{"compound": "Sc3Sb2S", "space_group": "P-3m1", "system": "neutral S vacancy, 24-atom cell, from the pure elements", "method": "PET-OMat-S (machine-learned potential)", "defect formation enthalpy ΔHf [eV]": 4.22}
{"compound": "LaPdSb2", "space_group": "P4/nmm", "system": "(100) surface, 4.5 Å film", "method": "PET-MAD-S 1.6 (machine-learned potential)", "specific surface energy [J/m^2]": 0.72}
{"compound": "In-Sn-Bi compound In10Sn4Bi", "space_group": "I4/m", "system": "In-site Ag (8-fold site), 1 out of 20", "method": "OFR2", "remark": "doubtful: it includes the strain energy of another functional's geometry", "ΔE_sub [eV]": 0.11}
{"compound": "sodium manganese tin selenide (Na2MnSnSe4)", "space_group": "P-4", "system": "neutral Cu interstitial, cell size N_atoms = 32", "method": "DFT-PBEsol", "remark": "doubtful: the moment doesn't fit the electron count, so bands are partly filled on this k-mesh", "total spin moment ms of the cell [μ_B]": 0.867, "highest spin moment of any atom [μ_B]": 4.118}
{"compound": "yttrium scandium germanide (Y2ScGe2)", "space_group": "P4/mbm", "method": "DFT-r2SCAN", "formation energy from the elements [eV atom⁻¹]": -0.95}
{"compound": "zirconium tantalum carbide (Zr3Ta2C5)", "space_group": "C2/m", "system": "(100)-oriented surface, t_film = 18.7 Å", "method": "DFT-HSE06", "remark": "doubtful: it includes the strain energy of another functional's geometry", "specific surface energy [J/m^2]": 4.44}
{"compound": "Pd5Zn6", "space_group": "C2/m", "system": "(010) surface, 12.8 Å film", "method": "DFT-HSE06", "remark": "doubtful: it includes the strain energy of another functional's geometry", "specific surface energy [J/m^2]": 1.07}
{"compound": "strontium zinc tin germanide (Sr2Zn3SnGe4)", "space_group": "P-4m2", "method": "r2SCAN+rVV10+SOC", "density of states within about 0.4 eV of the Fermi energy [states/eV per atom]": 0.190}